Computed values

[DD-r2SCANH with spin-orbit coupling] AlAs in Pbam: minimum direct energy gap less the fundamental gap with the dielectric-dependent hybrid DD-r²SCANH = 0.05 eV
[DD-r2SCANH with spin-orbit coupling] TaAgI6 in R-3: minimum direct energy gap less the fundamental gap with the dielectric-dependent hybrid DD-r²SCANH = 0.13 eV